Calculated properties

Crystal & Symmetry & System & Method & Remark & E$_{ads}$ per Cl atom (vs. ½ Cl$_2$, negative = exothermic, ZPE excluded) [eV] \\
\hline
ruthenium metal & P6$_3$/mmc, No. 194 & freestanding 1.17-nm-thick (10$\bar{1}$0)-oriented thin film, 10 atomic layers, both faces Ru-terminated and cut 0.78 Å above the next layer, with 8.7 Cl atoms/nm² adsorbed in an ordered layer on the top face & r2SCAN & not checked against measurements; magnetic here, unlike the bulk, perhaps spuriously; the adsorbed atoms are so close that they probably repel and overlap & -1.72 \\
copper dialuminide & I4/mcm, No. 140 & freestanding 0.8-nm-thick (100)-oriented thin film, 8 atomic layers, both faces Al-terminated and cut 1.09 Å above the next Al layer, with 3.5 Cl atoms/nm² adsorbed in an ordered layer on the top face & PBEsol on rescaled r2SCAN geometries & not checked against measurements & -2.26 \\